With HSE06 (partly with r2SCAN force constants) + T-matrix and Boltzmann transport, we obtain for Y incorporated on the Zn sublattice (YZn) in indium gallium zinc oxide (ZnInGaO4) (space group R3m, No. 160) (ordered host, defect charge +1, defect density 1E20/cm³, carrier scattering of phonons omitted, direction-averaged) (remark: the same calculation in r2SCAN missed its lab check on dopants that give free carriers; the defect's scattering is probably a little low; the real, disordered material conducts heat much less well) a lattice thermal conductivity at 300 K (with only the defect's force-constant change) of 22.0 W/(m K). Calculations on Zn on Si's site in 3C-SiC (space group F-43m) (neutral, 2 unpaired electrons) with PBEsol (partly with r2SCAN force constants) + T-matrix and Boltzmann transport (remark: the same calculation in r2SCAN missed its lab check; leaves out scattering by the defect's spin or reorientation; may not be converged in the phonon mesh; rough, as it's largely extrapolated to long waves; rough, as its spin state depends on the k-points) yield a lattice thermal conductivity at 300 K (1e21 defects/cm³) of 68.6 W/(m K). With r2SCAN + T-matrix and Boltzmann transport, we obtain for Sn incorporated on the Mg sublattice (SnMg) in magnesium oxide (MgO) (space group Fm-3m, No. 225) (net charge +2 per defect, number density 1 x 10^20/cm^3, scattering by free charge carriers excluded) (remark: this method missed its lab check on dopants that give free carriers; the defect's scattering is probably a little low) a lattice thermal conductivity at 300 K (with only the defect's force-constant change) of 47.8 W/(m K). Calculations on interstitial Al in C (space group Fd-3m) (charge -1, no free-carrier scattering, 1e20 defects/cm³) with r2SCAN + T-matrix and Boltzmann transport (remark: this method missed its lab check on dopants that give free carriers) yield a lattice thermal conductivity at 300 K (with only the defect's force-constant change, as if it had no mass) of 587 W/(m K).